Compound; Case; Method; Remark; M_tot per cell [μ_B]; Maximum local spin moment [μ_B]
monoclinic Y2O3; Ta incorporated on the Y sublattice (site 2 of 3), sublattice concentration 1/18; OFR2; -; 2; 0.938
hexagonal InGaO3; Te incorporated on the Ga sublattice, x_Te = 12.5%; optPBE-vdW; doubtful; 0.000; 0.000